DFT results

Task: estimate the optB88-vdW//rev-vdW-DF2 result for H<sub>2</sub>O* + I* → HI* + OH* on the Si-terminated HfSi(210) surface (b < c < a) (remark: the same calculation in rev-vdW-DF2 missed its lab check; a lower minimum lies just before the saddle).
Answer: activation energy relative to the separately adsorbed reactants 0.96 eV

Q: What does r2SCAN+rVV10 give for the band of the scissor of NH2 bonded to Hf (one mode per cell) at the reacting site after the step O-HfI3* + NH3 → O-HfI2(NH2)* + HI (earlier: HfI4 binds at O-H and loses I as HI) on α-cristobalite SiO<sub>2</sub>(101) surface with 4.9 single silanol groups per nm² (supercell cross-section 1.6 nm²) (remark: not checked against measurements; the product may have lower forms)?
A: The out-of-plane IR intensity per cell is 6.4 km/mol.